Calculations on YCu3P2(11-20) (No. 164) (thickness t = 7.9 Å) with DFT-PBEsol (remark: doubtful) yield a vacuum work function of 3.85 eV.
With hybrid DFT (HSE06), we obtain for Mo2As3 (No. 12) a volume of 17.0 Å3/atom.
Calculations on a neutral Nb vacancy in NbNi2Al3 (No. 123) (24-atom simulation cell) with DFT (r2SCAN) yield a near-Fermi-level density of states (DOS, window half-width ≈ 0.4 eV) of 0.447 states/eV per atom.
With HSEsol, we obtain for Pb substituting for Ga (5-fold site) in Ba2CuGa3Al4 (C222) (1 in 9) a near-Fermi-level density of states (DOS, window half-width ≈ 0.4 eV) of 0.280 states/eV per atom.
With optB88-vdW, we obtain for In7N2PAs4 (No. 44) (remark: doubtful: it includes the strain energy of another functional's geometry) an enthalpy of formation of -0.02 eV per atom.
Calculations on La2GeBr2 (No. 164) with r2SCAN+D3(BJ) yield an a-axis length of 4.418 Å and a c of 9.883 Å.
Calculations on a neutral S vacancy in Zn3SSeTe (No. 44) (30-atom simulation cell) with DFT-PBEsol yield a mean outward relaxation of the nearest neighbours around the defect of -0.184 Å and a largest atomic shift in the host crystal of 1.284 Å.
With SevenNet-l3i5 (machine-learned potential), we obtain for La3Pt2CuIn3 (No. 189) a shear modulus (VRH average) of 18.58 GPa, a Hill-averaged Young's modulus of 51.63 GPa, a C11 of 104.0 GPa, a C12 of 66.43 GPa, a C13 of 68.13 GPa and a C33 of 89.56 GPa.
Calculations on Ga on the B site (6-fold site) in Ru2B3 (No. 194) (1/24 substitution) with DFT (r2SCAN) yield a near-Fermi-level density of states (DOS, window half-width ≈ 0.4 eV) of 0.225 states/eV per atom.
Calculations on Hf2Zr3Al (No. 38) with LAK (remark: doubtful: it includes the strain energy of another functional's geometry) yield an enthalpy of formation of -0.10 eV per atom.
Calculations on a neutral Hf vacancy (next to 6 N) in Hf3Ti2C2N3 (R-3m) (40-atom cell, from the pure elements) with DFT-PBEsol yield a defect formation enthalpy ΔHf of 2.99 eV.
Calculations on IrCuAl6 (No. 123) with hybrid DFT (HSE06) yield a near-Fermi-level density of states (DOS, window half-width ≈ 0.4 eV) of 0.338 states/eV per atom.
Calculations on a neutral Mn vacancy in Hf2MnCo3 (No. 166) (24-atom simulation cell) with DFT (r2SCAN) yield a near-Fermi-level density of states (DOS, window half-width ≈ 0.4 eV) of 0.869 states/eV per atom, a spin polarization around the Fermi energy of -33.77 %, a total spin moment per cell of 19.38 μ_B and a largest atomic spin magnetic moment of 2.932 μ_B.
Calculations on a neutral Sn interstitial in SnPtS4 (P-3m1) (36-atom cell, from the pure elements) with rev-vdW-DF2 (remark: doubtful) yield a defect formation enthalpy ΔHf of 0.77 eV.
With rVV10, we obtain for Nb on the Se site (site 2 of 2) in ε-indium monoselenide (1/16 substitution) (remark: doubtful: the moment doesn't fit the electron count, so bands are partly filled on this k-mesh) a total spin moment per cell of 0.778 μ_B and a largest atomic spin magnetic moment of 0.247 μ_B.
With DFT (r2SCAN), we obtain for S substituting for O (site 1 of 3) in PbSnO3 (C2/c) (1 in 24) an a-axis length of 10.18 Å, a lattice parameter b of 5.762 Å, a c of 10.18 Å, a mean dopant–neighbour distance over the 2 closest atoms of 2.414 Å and a change in cell volume per atom of 2.899 %.